Relaxed structures from a DFT study of SiMe3Cl adsorbed on graphite(0001)

They can include metastable forms and reference structures, such as a clean host or a free molecule. Learned potentials proposed many of the starting structures, and made any amorphous part.

A slab (C153ClH9Si), relaxed in r2SCAN+rVV10 with the first 100 atoms held:
164
Lattice="12.2736 0 0 -6.1368 10.6293 0 0 0 28" pbc="T T F"
C 0 0 5
C 2.455 0 5
C 4.909 0 5
C 7.364 0 5
C 9.819 0 5
C 0 1.417 5
C 2.455 1.417 5
C 4.909 1.417 5
C 7.364 1.417 5
C 9.819 1.417 5
C -1.227 2.126 5
C 1.227 2.126 5
C 3.682 2.126 5
C 6.137 2.126 5
C 8.591 2.126 5
C -1.227 3.543 5
C 1.227 3.543 5
C 3.682 3.543 5
C 6.137 3.543 5
C 8.591 3.543 5
C -2.455 4.252 5
C 0 4.252 5
C 2.455 4.252 5
C 4.909 4.252 5
C 7.364 4.252 5
C -2.455 5.669 5
C 0 5.669 5
C 2.455 5.669 5
C 4.909 5.669 5
C 7.364 5.669 5
C -3.682 6.378 5
C -1.227 6.378 5
C 1.227 6.378 5
C 3.682 6.378 5
C 6.137 6.378 5
C -3.682 7.795 5
C -1.227 7.795 5
C 1.227 7.795 5
C 3.682 7.795 5
C 6.137 7.795 5
C -4.909 8.503 5
C -2.455 8.503 5
C 0 8.503 5
C 2.455 8.503 5
C 4.909 8.503 5
C -4.909 9.921 5
C -2.455 9.921 5
C 0 9.921 5
C 2.455 9.921 5
C 4.909 9.921 5
C 0 0 8.342
C 2.455 0 8.342
C 4.909 0 8.342
C 7.364 0 8.342
C 9.819 0 8.342
C 1.227 0.709 8.342
C 3.682 0.709 8.342
C 6.137 0.709 8.342
C 8.591 0.709 8.342
C 11.046 0.709 8.342
C -1.227 2.126 8.342
C 1.227 2.126 8.342
C 3.682 2.126 8.342
C 6.137 2.126 8.342
C 8.591 2.126 8.342
C 0 2.834 8.342
C 2.455 2.834 8.342
C 4.909 2.834 8.342
C 7.364 2.834 8.342
C 9.819 2.834 8.342
C -2.455 4.252 8.342
C 0 4.252 8.342
C 2.455 4.252 8.342
C 4.909 4.252 8.342
C 7.364 4.252 8.342
C -1.227 4.96 8.342
C 1.227 4.96 8.342
C 3.682 4.96 8.342
C 6.137 4.96 8.342
C 8.591 4.96 8.342
C -3.682 6.378 8.342
C -1.227 6.378 8.342
C 1.227 6.378 8.342
C 3.682 6.378 8.342
C 6.137 6.378 8.342
C -2.455 7.086 8.342
C 0 7.086 8.342
C 2.455 7.086 8.342
C 4.909 7.086 8.342
C 7.364 7.086 8.342
C -4.909 8.503 8.342
C -2.455 8.503 8.342
C 0 8.503 8.342
C 2.455 8.503 8.342
C 4.909 8.503 8.342
C -3.682 9.212 8.342
C -1.227 9.212 8.342
C 1.227 9.212 8.342
C 3.682 9.212 8.342
C 6.137 9.212 8.342
C -0.016 1.413 11.697
C 2.439 1.413 11.697
C 4.893 1.413 11.709
C 7.348 1.413 11.71
C 9.803 1.413 11.699
C 1.211 2.122 11.698
C 3.666 2.122 11.706
C 6.121 2.122 11.711
C 8.575 2.122 11.707
C 11.03 2.122 11.699
C -1.244 3.539 11.707
C 1.211 3.539 11.706
C 3.666 3.539 11.709
C 6.121 3.539 11.711
C 8.575 3.539 11.71
C -0.016 4.248 11.709
C 2.439 4.248 11.709
C 4.893 4.248 11.711
C 7.348 4.248 11.711
C 9.803 4.248 11.71
C -2.471 5.665 11.711
C -0.016 5.665 11.713
C 2.439 5.665 11.711
C 4.894 5.665 11.708
C 7.348 5.665 11.708
C -1.244 6.374 11.713
C 1.211 6.374 11.713
C 3.666 6.374 11.708
C 6.121 6.374 11.703
C 8.575 6.374 11.708
C -3.699 7.791 11.703
C -1.244 7.791 11.712
C 1.212 7.791 11.713
C 3.667 7.791 11.704
C 6.121 7.791 11.693
C -2.471 8.499 11.708
C -0.016 8.499 11.713
C 2.439 8.499 11.709
C 4.894 8.499 11.695
C 7.348 8.499 11.694
C -4.925 9.916 11.694
C -2.471 9.916 11.705
C -0.016 9.917 11.712
C 2.439 9.916 11.707
C 4.893 9.916 11.695
C -3.698 10.625 11.696
C -1.244 10.625 11.709
C 1.211 10.625 11.71
C 3.666 10.625 11.698
C 6.121 10.624 11.696
H 1.549 0.891 14.24
H 10.753 0.91 14.243
Cl 6.127 8.648 15.061
C 1.553 0.777 15.325
C 10.754 0.805 15.329
H 2.447 0.215 15.601
H 9.85 0.263 15.616
H 1.63 1.775 15.766
H 10.701 1.808 15.763
Si 6.147 10.553 15.909
C 6.149 10.326 17.755
H -5.245 9.767 18.08
H 5.262 9.783 18.085
H 0.023 0.667 18.259

A slab (C153ClH9Si), relaxed in r2SCAN+rVV10 with the first 100 atoms held:
164
Lattice="12.2736 0 0 -6.1368 10.6293 0 0 0 28" pbc="T T F"
C 0 0 5
C 2.455 0 5
C 4.909 0 5
C 7.364 0 5
C 9.819 0 5
C 0 1.417 5
C 2.455 1.417 5
C 4.909 1.417 5
C 7.364 1.417 5
C 9.819 1.417 5
C -1.227 2.126 5
C 1.227 2.126 5
C 3.682 2.126 5
C 6.137 2.126 5
C 8.591 2.126 5
C -1.227 3.543 5
C 1.227 3.543 5
C 3.682 3.543 5
C 6.137 3.543 5
C 8.591 3.543 5
C -2.455 4.252 5
C 0 4.252 5
C 2.455 4.252 5
C 4.909 4.252 5
C 7.364 4.252 5
C -2.455 5.669 5
C 0 5.669 5
C 2.455 5.669 5
C 4.909 5.669 5
C 7.364 5.669 5
C -3.682 6.378 5
C -1.227 6.378 5
C 1.227 6.378 5
C 3.682 6.378 5
C 6.137 6.378 5
C -3.682 7.795 5
C -1.227 7.795 5
C 1.227 7.795 5
C 3.682 7.795 5
C 6.137 7.795 5
C -4.909 8.503 5
C -2.455 8.503 5
C 0 8.503 5
C 2.455 8.503 5
C 4.909 8.503 5
C -4.909 9.921 5
C -2.455 9.921 5
C 0 9.921 5
C 2.455 9.921 5
C 4.909 9.921 5
C 0 0 8.342
C 2.455 0 8.342
C 4.909 0 8.342
C 7.364 0 8.342
C 9.819 0 8.342
C 1.227 0.709 8.342
C 3.682 0.709 8.342
C 6.137 0.709 8.342
C 8.591 0.709 8.342
C 11.046 0.709 8.342
C -1.227 2.126 8.342
C 1.227 2.126 8.342
C 3.682 2.126 8.342
C 6.137 2.126 8.342
C 8.591 2.126 8.342
C 0 2.834 8.342
C 2.455 2.834 8.342
C 4.909 2.834 8.342
C 7.364 2.834 8.342
C 9.819 2.834 8.342
C -2.455 4.252 8.342
C 0 4.252 8.342
C 2.455 4.252 8.342
C 4.909 4.252 8.342
C 7.364 4.252 8.342
C -1.227 4.96 8.342
C 1.227 4.96 8.342
C 3.682 4.96 8.342
C 6.137 4.96 8.342
C 8.591 4.96 8.342
C -3.682 6.378 8.342
C -1.227 6.378 8.342
C 1.227 6.378 8.342
C 3.682 6.378 8.342
C 6.137 6.378 8.342
C -2.455 7.086 8.342
C 0 7.086 8.342
C 2.455 7.086 8.342
C 4.909 7.086 8.342
C 7.364 7.086 8.342
C -4.909 8.503 8.342
C -2.455 8.503 8.342
C 0 8.503 8.342
C 2.455 8.503 8.342
C 4.909 8.503 8.342
C -3.682 9.212 8.342
C -1.227 9.212 8.342
C 1.227 9.212 8.342
C 3.682 9.212 8.342
C 6.137 9.212 8.342
C 0.059 1.38 11.676
C 2.514 1.38 11.675
C 4.968 1.38 11.7
C 7.423 1.381 11.709
C 9.878 1.381 11.7
C -1.168 2.089 11.691
C 1.287 2.089 11.674
C 3.741 2.089 11.692
C 6.196 2.089 11.707
C 8.651 2.089 11.707
C -1.168 3.507 11.7
C 1.287 3.506 11.69
C 3.741 3.506 11.701
C 6.196 3.506 11.708
C 8.651 3.507 11.708
C -2.396 4.215 11.707
C 0.059 4.215 11.699
C 2.514 4.215 11.7
C 4.969 4.215 11.707
C 7.423 4.215 11.709
C -2.396 5.633 11.708
C 0.059 5.633 11.707
C 2.514 5.633 11.707
C 4.969 5.633 11.708
C 7.423 5.633 11.707
C -3.623 6.342 11.706
C -1.168 6.341 11.708
C 1.287 6.341 11.708
C 3.741 6.341 11.708
C 6.196 6.341 11.705
C -3.623 7.759 11.697
C -1.169 7.759 11.708
C 1.286 7.758 11.71
C 3.741 7.758 11.707
C 6.197 7.759 11.697
C -4.85 8.467 11.686
C -2.396 8.467 11.7
C 0.059 8.467 11.709
C 2.514 8.467 11.709
C 4.969 8.467 11.699
C -4.85 9.884 11.672
C -2.396 9.884 11.692
C 0.059 9.884 11.708
C 2.514 9.884 11.708
C 4.969 9.884 11.691
C -6.077 10.592 11.675
C -3.623 10.592 11.675
C -1.169 10.592 11.7
C 1.286 10.593 11.709
C 3.742 10.592 11.7
H 11.501 0.691 14.245
H 1.97 2.109 14.267
Cl -4.234 9.452 15.085
C 11.548 0.606 15.332
C 2.021 1.996 15.351
H 3.071 1.9 15.632
H 4.856 10.341 15.625
H 11.041 1.476 15.759
H 1.632 2.913 15.803
Si 1.036 0.527 15.921
C 1.127 0.329 17.767
H 2.162 0.24 18.101
H -5.547 10.066 18.095
H 0.683 1.193 18.267

A slab (C153ClH9Si), relaxed in r2SCAN+rVV10 with the first 100 atoms held:
164
Lattice="12.2736 0 0 -6.1368 10.6293 0 0 0 28" pbc="T T F"
C 0 0 5
C 2.455 0 5
C 4.909 0 5
C 7.364 0 5
C 9.819 0 5
C 0 1.417 5
C 2.455 1.417 5
C 4.909 1.417 5
C 7.364 1.417 5
C 9.819 1.417 5
C -1.227 2.126 5
C 1.227 2.126 5
C 3.682 2.126 5
C 6.137 2.126 5
C 8.591 2.126 5
C -1.227 3.543 5
C 1.227 3.543 5
C 3.682 3.543 5
C 6.137 3.543 5
C 8.591 3.543 5
C -2.455 4.252 5
C 0 4.252 5
C 2.455 4.252 5
C 4.909 4.252 5
C 7.364 4.252 5
C -2.455 5.669 5
C 0 5.669 5
C 2.455 5.669 5
C 4.909 5.669 5
C 7.364 5.669 5
C -3.682 6.378 5
C -1.227 6.378 5
C 1.227 6.378 5
C 3.682 6.378 5
C 6.137 6.378 5
C -3.682 7.795 5
C -1.227 7.795 5
C 1.227 7.795 5
C 3.682 7.795 5
C 6.137 7.795 5
C -4.909 8.503 5
C -2.455 8.503 5
C 0 8.503 5
C 2.455 8.503 5
C 4.909 8.503 5
C -4.909 9.921 5
C -2.455 9.921 5
C 0 9.921 5
C 2.455 9.921 5
C 4.909 9.921 5
C 0 0 8.342
C 2.455 0 8.342
C 4.909 0 8.342
C 7.364 0 8.342
C 9.819 0 8.342
C 1.227 0.709 8.342
C 3.682 0.709 8.342
C 6.137 0.709 8.342
C 8.591 0.709 8.342
C 11.046 0.709 8.342
C -1.227 2.126 8.342
C 1.227 2.126 8.342
C 3.682 2.126 8.342
C 6.137 2.126 8.342
C 8.591 2.126 8.342
C 0 2.834 8.342
C 2.455 2.834 8.342
C 4.909 2.834 8.342
C 7.364 2.834 8.342
C 9.819 2.834 8.342
C -2.455 4.252 8.342
C 0 4.252 8.342
C 2.455 4.252 8.342
C 4.909 4.252 8.342
C 7.364 4.252 8.342
C -1.227 4.96 8.342
C 1.227 4.96 8.342
C 3.682 4.96 8.342
C 6.137 4.96 8.342
C 8.591 4.96 8.342
C -3.682 6.378 8.342
C -1.227 6.378 8.342
C 1.227 6.378 8.342
C 3.682 6.378 8.342
C 6.137 6.378 8.342
C -2.455 7.086 8.342
C 0 7.086 8.342
C 2.455 7.086 8.342
C 4.909 7.086 8.342
C 7.364 7.086 8.342
C -4.909 8.503 8.342
C -2.455 8.503 8.342
C 0 8.503 8.342
C 2.455 8.503 8.342
C 4.909 8.503 8.342
C -3.682 9.212 8.342
C -1.227 9.212 8.342
C 1.227 9.212 8.342
C 3.682 9.212 8.342
C 6.137 9.212 8.342
C 0.061 0.001 11.699
C 2.516 0.001 11.712
C 4.971 0.001 11.712
C 7.425 0.001 11.701
C 9.88 0.001 11.7
C 0.062 1.419 11.7
C 2.516 1.419 11.712
C 4.97 1.419 11.713
C 7.425 1.419 11.702
C 9.88 1.419 11.7
C -1.166 2.127 11.699
C 1.289 2.127 11.708
C 3.743 2.127 11.715
C 6.198 2.127 11.71
C 8.652 2.127 11.7
C -1.166 3.545 11.7
C 1.289 3.544 11.712
C 3.743 3.544 11.716
C 6.198 3.544 11.712
C 8.652 3.545 11.701
C -2.394 4.253 11.699
C 0.061 4.253 11.708
C 2.516 4.253 11.716
C 4.971 4.253 11.716
C 7.425 4.253 11.709
C -2.394 5.67 11.708
C 0.061 5.67 11.712
C 2.516 5.67 11.716
C 4.971 5.67 11.716
C 7.425 5.67 11.712
C -3.621 6.379 11.711
C -1.166 6.379 11.711
C 1.288 6.379 11.714
C 3.743 6.379 11.716
C 6.198 6.379 11.714
C -3.621 7.796 11.713
C -1.166 7.796 11.714
C 1.288 7.796 11.712
C 3.743 7.796 11.712
C 6.198 7.796 11.712
C -4.848 8.505 11.712
C -2.394 8.505 11.714
C 0.061 8.505 11.712
C 2.516 8.505 11.709
C 4.971 8.505 11.709
C -4.848 9.922 11.708
C -2.394 9.922 11.714
C 0.061 9.922 11.709
C 2.516 9.922 11.701
C 4.971 9.922 11.701
H 9.899 3.223 14.236
H 8.329 0.477 14.259
H 11.488 0.485 14.255
C 11.446 0.522 15.346
C 9.903 3.179 15.327
C 8.374 0.514 15.351
H 0.071 1.03 15.702
H 7.474 1.017 15.709
H -1.487 3.712 15.683
H 9.019 3.708 15.69
H 2.224 10.118 15.724
H 5.329 10.126 15.72
Si 9.909 1.41 15.9
Cl 9.911 1.429 17.979

A slab (C153ClH9Si), relaxed in r2SCAN+rVV10 with the first 100 atoms held:
164
Lattice="12.2736 0 0 -6.1368 10.6293 0 0 0 28" pbc="T T F"
C 0 0 5
C 2.455 0 5
C 4.909 0 5
C 7.364 0 5
C 9.819 0 5
C 0 1.417 5
C 2.455 1.417 5
C 4.909 1.417 5
C 7.364 1.417 5
C 9.819 1.417 5
C -1.227 2.126 5
C 1.227 2.126 5
C 3.682 2.126 5
C 6.137 2.126 5
C 8.591 2.126 5
C -1.227 3.543 5
C 1.227 3.543 5
C 3.682 3.543 5
C 6.137 3.543 5
C 8.591 3.543 5
C -2.455 4.252 5
C 0 4.252 5
C 2.455 4.252 5
C 4.909 4.252 5
C 7.364 4.252 5
C -2.455 5.669 5
C 0 5.669 5
C 2.455 5.669 5
C 4.909 5.669 5
C 7.364 5.669 5
C -3.682 6.378 5
C -1.227 6.378 5
C 1.227 6.378 5
C 3.682 6.378 5
C 6.137 6.378 5
C -3.682 7.795 5
C -1.227 7.795 5
C 1.227 7.795 5
C 3.682 7.795 5
C 6.137 7.795 5
C -4.909 8.503 5
C -2.455 8.503 5
C 0 8.503 5
C 2.455 8.503 5
C 4.909 8.503 5
C -4.909 9.921 5
C -2.455 9.921 5
C 0 9.921 5
C 2.455 9.921 5
C 4.909 9.921 5
C 0 0 8.342
C 2.455 0 8.342
C 4.909 0 8.342
C 7.364 0 8.342
C 9.819 0 8.342
C 1.227 0.709 8.342
C 3.682 0.709 8.342
C 6.137 0.709 8.342
C 8.591 0.709 8.342
C 11.046 0.709 8.342
C -1.227 2.126 8.342
C 1.227 2.126 8.342
C 3.682 2.126 8.342
C 6.137 2.126 8.342
C 8.591 2.126 8.342
C 0 2.834 8.342
C 2.455 2.834 8.342
C 4.909 2.834 8.342
C 7.364 2.834 8.342
C 9.819 2.834 8.342
C -2.455 4.252 8.342
C 0 4.252 8.342
C 2.455 4.252 8.342
C 4.909 4.252 8.342
C 7.364 4.252 8.342
C -1.227 4.96 8.342
C 1.227 4.96 8.342
C 3.682 4.96 8.342
C 6.137 4.96 8.342
C 8.591 4.96 8.342
C -3.682 6.378 8.342
C -1.227 6.378 8.342
C 1.227 6.378 8.342
C 3.682 6.378 8.342
C 6.137 6.378 8.342
C -2.455 7.086 8.342
C 0 7.086 8.342
C 2.455 7.086 8.342
C 4.909 7.086 8.342
C 7.364 7.086 8.342
C -4.909 8.503 8.342
C -2.455 8.503 8.342
C 0 8.503 8.342
C 2.455 8.503 8.342
C 4.909 8.503 8.342
C -3.682 9.212 8.342
C -1.227 9.212 8.342
C 1.227 9.212 8.342
C 3.682 9.212 8.342
C 6.137 9.212 8.342
C 0.126 1.411 11.708
C 2.581 1.411 11.712
C 5.036 1.411 11.723
C 7.49 1.411 11.726
C 9.945 1.411 11.721
C -1.101 2.12 11.717
C 1.354 2.12 11.71
C 3.808 2.119 11.721
C 6.263 2.119 11.727
C 8.718 2.12 11.726
C -1.101 3.537 11.722
C 1.354 3.537 11.719
C 3.808 3.537 11.724
C 6.263 3.537 11.727
C 8.718 3.537 11.726
C -2.329 4.246 11.725
C 0.126 4.246 11.722
C 2.581 4.245 11.723
C 5.036 4.245 11.726
C 7.49 4.246 11.727
C -2.328 5.663 11.724
C 0.126 5.663 11.725
C 2.581 5.663 11.725
C 5.036 5.663 11.723
C 7.491 5.663 11.723
C -3.556 6.372 11.72
C -1.101 6.372 11.723
C 1.354 6.371 11.725
C 3.808 6.371 11.723
C 6.263 6.371 11.72
C -3.555 7.789 11.712
C -1.102 7.789 11.719
C 1.353 7.789 11.725
C 3.808 7.789 11.719
C 6.264 7.789 11.71
C -4.782 8.497 11.71
C -2.329 8.498 11.71
C 0.126 8.497 11.723
C 2.581 8.497 11.722
C 5.036 8.497 11.71
C -4.782 9.914 11.708
C -2.328 9.914 11.709
C 0.126 9.914 11.723
C 2.581 9.914 11.722
C 5.036 9.914 11.71
C -6.01 10.623 11.707
C -3.555 10.623 11.709
C -1.102 10.623 11.718
C 1.353 10.623 11.725
C 3.808 10.623 11.718
H 1.068 1.117 14.264
H 5.951 8.942 14.254
Cl -3.059 9.188 15.076
C 6.059 8.879 15.338
C 1.136 1.069 15.352
H 6.214 7.831 15.601
H 1.979 1.688 15.665
H 0.222 1.506 15.764
H 5.118 9.207 15.789
Si -4.808 9.941 15.926
C -4.599 9.842 17.772
H -4.444 8.811 18.095
H -3.742 10.432 18.102
H -5.489 10.225 18.278
